Within RPBE, W→Al substitution (W in place of Al) at the Σ3 (112)[1-10] symmetric tilt GB in CsCl-structure RhAl (area per solute atom of 0.87 nm²) (remark: not checked against measurements) is found to have a minimum segregation energy over all sites, relative to a substitutional site in bulk RhAl (negative if bound) of -0.82 eV.